Computed values

[HSE06 on r²SCAN geometries] non-crystalline In–Ga–Zn oxide with [In]:[Ga]:[Zn] = 1:2:1, O atom (bonded to 1 In, 2 Ga and 1 Zn at 1.93 to 2.30 Å), defect-free, quenched sample 7 (remark: such values missed their lab check; a learned potential made the glass): C_Q(¹⁷O) = 1.16 MHz
[rev-vdW-DF2] SiH2CH3(ads) on (Ni,Si)-terminated NiSi(111) with Cl preadsorbed at 6.9 nm⁻², 1.16 nm² cell (remark: this method missed its lab check on clean surfaces): E_form (ref. CH4(g), SiH4(g), H2(g)) = -0.40 eV, E_ads − E_ads(clean surface), positive if weaker = 0.33 eV